{"formula": "amorphous SiO2 with 4.1 OH/nm²", "case": "reaction O-H* + Hf(MeCp)2Me2 → O-Hf(MeCp)2Me* + CH4 (Hf(MeCp)2Me2 = dimethylbis(methylcyclopentadienyl)hafnium) at a full inhibitor layer of (dimethylamino)trimethylsilane (bound by SiMe3(NMe2) + H* → SiC3H9* + C2H7N; 2.8 per nm²), less one molecule per cell,, 1.45 nm² cell", "xc": "r2SCAN+rVV10", "remark": "one patch of a glass that a learned potential made; the slab has a lower form", "reacting H···C separation at the transition state [angstrom]": 1.42, "reacting Hf···O separation at the transition state [angstrom]": 2.65, "reacting O···H separation at the transition state [angstrom]": 1.18, "reacting Hf···C separation at the transition state [angstrom]": 2.51}